Calculated properties

With DFT (r2SCAN), we obtain for GaCsF₄ [P4/mmm, no. 123] an electron occupation of the 2p subshell per fluorine atom of 5.7 and a fluorine 2p band centre (filled states only, valence band top at zero) of -1.37 eV.
With r2SCAN+U, we obtain for Cu₂TlK₃F₉ [C2, no. 5] an electron occupation of the 3d subshell per copper atom of 9.1, a copper 3d band centre (filled states only, valence band top at zero) of -3.96 eV, an electron occupation of the 2p subshell per fluorine atom of 5.7 and a fluorine 2p band centre (filled states only, valence band top at zero) of -4.05 eV.
Calculations on Rb₂OHBr [P2₁/m, no. 11] with r2SCAN+rVV10 yield an electron occupation of the 4p subshell per rubidium atom of 6.0, a rubidium 4p band centre (filled states only, valence band top at zero) of -9.22 eV, an electron occupation of the 2p subshell per oxygen atom of 5.2, an oxygen 2p band centre (filled states only, valence band top at zero) of -0.94 eV, an electron occupation of the 1s subshell per hydrogen atom of 0.3 and a hydrogen 1s band centre (filled states only, valence band top at zero) of -3.78 eV.
With r2SCAN+rVV10, we obtain for CsRbCd2Sb2 [P-3m1] an electron occupation of the 5p subshell per cesium atom of 6.0, a cesium 5p band centre (filled states only, valence band top at zero) of -9.34 eV, an electron occupation of the 4p subshell per rubidium atom of 6.0, a rubidium 4p band centre (filled states only, valence band top at zero) of -11.75 eV, an electron occupation of the 4d subshell per cadmium atom of 10 and a cadmium 4d band centre (filled states only, valence band top at zero) of -8.93 eV.
With DFT (r2SCAN), we obtain for Zn₂SiO₄ (zinc orthosilicate) [R3̄, no. 148] an electron occupation of the 3d subshell per zinc atom of 9.9, a zinc 3d band centre (filled states only, valence band top at zero) of -3.94 eV, an electron occupation of the 3p subshell per silicon atom of 0.9, a silicon 3p band centre (filled states only, valence band top at zero) of -4.27 eV, an electron occupation of the 2p subshell per oxygen atom of 5.3 and an oxygen 2p band centre (filled states only, valence band top at zero) of -2.85 eV.
With DFT (r2SCAN), we obtain for Pd₆Fe₂V [C2/m, no. 12] an electron occupation of the 3d subshell per vanadium atom of 3.7, a normalized first moment of the occupied V 3d projected density of states about E_F of -2.03 eV, an electron occupation of the 3d subshell per iron atom of 6.4, a normalized first moment of the occupied Fe 3d projected density of states about E_F of -3.66 eV, an electron occupation of the 4d subshell per palladium atom of 9.3 and a normalized first moment of the occupied Pd 4d projected density of states about E_F of -3.20 eV.
Calculations on Mn₂YBa₂F₁₁ [P3₂, no. 145] with r2SCAN+U yield an electron occupation of the 2p subshell per fluorine atom of 5.7 and a fluorine 2p band centre (filled states only, valence band top at zero) of -4.22 eV.
Calculations on CeFeGe3 [I4mm] with DFT (r2SCAN) yield an electron occupation of the 5d subshell per cerium atom of 2.3, a normalized first moment of the occupied Ce 5d projected density of states about E_F of -3.12 eV, an electron occupation of the 4f subshell per cerium atom of 1.2, a normalized first moment of the occupied Ce 4f projected density of states about E_F of -0.44 eV, an electron occupation of the 3d subshell per iron atom of 7.0 and a normalized first moment of the occupied Fe 3d projected density of states about E_F of -2.03 eV.
With DFT (r2SCAN), we obtain for AlNiLa₂ [R3m, no. 160] an electron occupation of the 5d subshell per lanthanum atom of 2.5, a normalized first moment of the occupied La 5d projected density of states about E_F of -1.64 eV, an electron occupation of the 4f subshell per lanthanum atom of 0.2, a normalized first moment of the occupied La 4f projected density of states about E_F of -1.16 eV, an electron occupation of the 3d subshell per nickel atom of 8.8 and a normalized first moment of the occupied Ni 3d projected density of states about E_F of -1.84 eV.
With DFT (r2SCAN), we obtain for InLaLi₂O₄ [I4̄2m, no. 121] an electron occupation of the 5d subshell per lanthanum atom of 1.3, a lanthanum 5d band centre (filled states only, valence band top at zero) of -1.86 eV, an electron occupation of the 4f subshell per lanthanum atom of 0.2, a lanthanum 4f band centre (filled states only, valence band top at zero) of -1.05 eV, an electron occupation of the 5s subshell per indium atom of 0.6 and an indium 5s band centre (filled states only, valence band top at zero) of -4.05 eV.
With DFT (r2SCAN), we obtain for Pt₃La₆C [P2₁/c, no. 14] an electron occupation of the 5d subshell per lanthanum atom of 2.0, a normalized first moment of the occupied La 5d projected density of states about E_F of -2.15 eV, an electron occupation of the 4f subshell per lanthanum atom of 0.2, a normalized first moment of the occupied La 4f projected density of states about E_F of -2.12 eV, an electron occupation of the 5d subshell per platinum atom of 8.9 and a normalized first moment of the occupied Pt 5d projected density of states about E_F of -3.52 eV.
With DFT (r2SCAN), we obtain for Nb₃SiS₆ [P6₃22, no. 182] an electron occupation of the 4d subshell per niobium atom of 4.2, a normalized first moment of the occupied Nb 4d projected density of states about E_F of -3.03 eV, an electron occupation of the 3p subshell per silicon atom of 2.0, an electron occupation of the 3p subshell per sulfur atom of 4.4 and a normalized first moment of the occupied S 3p projected density of states about E_F of -4.04 eV.
Calculations on LaYCu10 [Pmmm] with DFT (r2SCAN) yield an electron occupation of the 3d subshell per copper atom of 9.7 and a normalized first moment of the occupied Cu 3d projected density of states about E_F of -3.23 eV.
Calculations on Au₃GeBi₂ [Imm2, no. 44] with DFT (r2SCAN) yield an electron occupation of the 6s subshell per bismuth atom of 2.0, a normalized first moment of the occupied Bi 6s projected density of states about E_F of -11.03 eV, an electron occupation of the 6p subshell per bismuth atom of 3.1 and a normalized first moment of the occupied Bi 6p projected density of states about E_F of -3.45 eV.
Calculations on In₂Zn₂Se₅ [R3m, no. 160] with r2SCAN+rVV10 yield an electron occupation of the 3d subshell per zinc atom of 10, a zinc 3d band centre (filled states only, valence band top at zero) of -7.01 eV, an electron occupation of the 5s subshell per indium atom of 1.0, an indium 5s band centre (filled states only, valence band top at zero) of -6.90 eV, an electron occupation of the 5p subshell per indium atom of 1.6 and an electron occupation of the 4p subshell per selenium atom of 4.8.
With r2SCAN+rVV10, we obtain for SnCl₂·2H₂O [P2₁/c, no. 14] an electron occupation of the 1s subshell per hydrogen atom of 0.4, a hydrogen 1s band centre (filled states only, valence band top at zero) of -7.78 eV, an electron occupation of the 3p subshell per chlorine atom of 5.5 and a chlorine 3p band centre (filled states only, valence band top at zero) of -1.91 eV.
With r2SCAN+rVV10, we obtain for BaIn2Sb2 [P63/mmc] an electron occupation of the 5p subshell per barium atom of 6.0, a normalized first moment of the occupied Ba 5p projected density of states about E_F of -14.47 eV, an electron occupation of the 5s subshell per indium atom of 1.2, a normalized first moment of the occupied In 5s projected density of states about E_F of -6.30 eV, an electron occupation of the 5p subshell per indium atom of 1.9 and an electron occupation of the 5s subshell per antimony atom of 1.6.
With DFT (r2SCAN), we obtain for MgNi3Ga2 [P6/mmm] an electron occupation of the 3d subshell per nickel atom of 8.9, a normalized first moment of the occupied Ni 3d projected density of states about E_F of -1.98 eV, an electron occupation of the 4s subshell per gallium atom of 1.3, a normalized first moment of the occupied Ga 4s projected density of states about E_F of -6.73 eV, an electron occupation of the 4p subshell per gallium atom of 2.5 and a normalized first moment of the occupied Ga 4p projected density of states about E_F of -3.54 eV.
Calculations on Zr₅Si₃ [I4/mcm, no. 140] with DFT (r2SCAN) yield an electron occupation of the 4d subshell per zirconium atom of 3.1, a normalized first moment of the occupied Zr 4d projected density of states about E_F of -1.62 eV, an electron occupation of the 3p subshell per silicon atom of 3.0 and a normalized first moment of the occupied Si 3p projected density of states about E_F of -2.77 eV.
With r2SCAN+U, we obtain for TaCu₂SmSr₂O₈ [P4/mmm, no. 123] an electron occupation of the 2p subshell per oxygen atom of 5.1 and an oxygen 2p band centre (filled states only, valence band top at zero) of -2.71 eV.
Calculations on Fe8Sn2B3 [Pmmn] with DFT (r2SCAN) yield an electron occupation of the 3d subshell per iron atom of 6.8, a normalized first moment of the occupied Fe 3d projected density of states about E_F of -2.87 eV, an electron occupation of the 5s subshell per tin atom of 1.4, a normalized first moment of the occupied Sn 5s projected density of states about E_F of -8.57 eV, an electron occupation of the 5p subshell per tin atom of 3.1 and a normalized first moment of the occupied Sn 5p projected density of states about E_F of -4.17 eV.
With r2SCAN+rVV10, we obtain for C₁₀H₁₃ClN₆O₃ [P1̄, no. 2] an electron occupation of the 2p subshell per nitrogen atom of 3.6, a nitrogen 2p band centre (filled states only, valence band top at zero) of -5.42 eV, an electron occupation of the 3p subshell per chlorine atom of 5.7 and a chlorine 3p band centre (filled states only, valence band top at zero) of -1.97 eV.
Calculations on Sr₂TeSe [R3m, no. 160] with r2SCAN+rVV10 yield an electron occupation of the 5s subshell per tellurium atom of 1.8, a tellurium 5s band centre (filled states only, valence band top at zero) of -9.63 eV, an electron occupation of the 5p subshell per tellurium atom of 5.4, a tellurium 5p band centre (filled states only, valence band top at zero) of -1.18 eV, an electron occupation of the 4p subshell per selenium atom of 5.4 and a selenium 4p band centre (filled states only, valence band top at zero) of -1.92 eV.
With DFT (r2SCAN), we obtain for NiCa₂AsN [P4/mmm, no. 123] an electron occupation of the 3d subshell per nickel atom of 8.6, a normalized first moment of the occupied Ni 3d projected density of states about E_F of -2.07 eV, an electron occupation of the 4s subshell per arsenic atom of 1.8, a normalized first moment of the occupied As 4s projected density of states about E_F of -10.22 eV, an electron occupation of the 4p subshell per arsenic atom of 4.6 and a normalized first moment of the occupied As 4p projected density of states about E_F of -2.06 eV.
Calculations on CdPH [Ama2, no. 40] with DFT (r2SCAN) yield an electron occupation of the 4d subshell per cadmium atom of 10, a cadmium 4d band centre (filled states only, valence band top at zero) of -8.65 eV, an electron occupation of the 3p subshell per phosphorus atom of 4.3, a phosphorus 3p band centre (filled states only, valence band top at zero) of -2.88 eV, an electron occupation of the 1s subshell per hydrogen atom of 1.0 and a hydrogen 1s band centre (filled states only, valence band top at zero) of -7.26 eV.
With r2SCAN+U, we obtain for NpGa₂InI₆ [R3, no. 146] an electron occupation of the 6d subshell per neptunium atom of 1.8, an electron occupation of the 5f subshell per neptunium atom of 4.2, a neptunium 5f band centre (filled states only, valence band top at zero) of -1.14 eV, an electron occupation of the 5p subshell per iodine atom of 5.2 and an iodine 5p band centre (filled states only, valence band top at zero) of -2.32 eV.
Calculations on Sn₄Cu₃PtSr₂ [P4̄m2, no. 115] with DFT (r2SCAN) yield an electron occupation of the 5p subshell per tin atom of 3.2 and a normalized first moment of the occupied Sn 5p projected density of states about E_F of -2.82 eV.
With r2SCAN+rVV10, we obtain for Sn₃HgCs₂Br₈ [R3m, no. 160] an electron occupation of the 5p subshell per cesium atom of 6.0, a cesium 5p band centre (filled states only, valence band top at zero) of -7.98 eV, an electron occupation of the 5d subshell per mercury atom of 10, a mercury 5d band centre (filled states only, valence band top at zero) of -4.51 eV, an electron occupation of the 5s subshell per tin atom of 2.0 and a tin 5s band centre (filled states only, valence band top at zero) of -4.91 eV.
Calculations on Zn₃RbF₉ [P6/mmm, no. 191] with DFT (r2SCAN) yield an electron occupation of the 4p subshell per rubidium atom of 6.0, a normalized first moment of the occupied Rb 4p projected density of states about E_F of -7.54 eV, an electron occupation of the 3d subshell per zinc atom of 9.7, a normalized first moment of the occupied Zn 3d projected density of states about E_F of -4.22 eV, an electron occupation of the 2p subshell per fluorine atom of 5.7 and a normalized first moment of the occupied F 2p projected density of states about E_F of -2.16 eV.
With DFT (r2SCAN), we obtain for Ga₄Mn₂Hf [I4/mmm, no. 139] an electron occupation of the 4p subshell per gallium atom of 2.4 and a normalized first moment of the occupied Ga 4p projected density of states about E_F of -3.93 eV.
Calculations on C13H9NO2 [P21] with r2SCAN+rVV10 yield an electron occupation of the 2p subshell per nitrogen atom of 2.9 and a nitrogen 2p band centre (filled states only, valence band top at zero) of -6.67 eV.
Calculations on Ir₃CoSc₂Si₄ [P4̄m2, no. 115] with DFT (r2SCAN) yield an electron occupation of the 3p subshell per silicon atom of 2.9 and a normalized first moment of the occupied Si 3p projected density of states about E_F of -4.37 eV.